Calculated properties

compound & space group & functional & density of states within about 0.2 eV of the Fermi energy [states/eV per atom] \\
\hline
tetragonal BaCuAl$_{6}$ & P4/mmm, #123 & DFT (r2SCAN) & 0.270 \\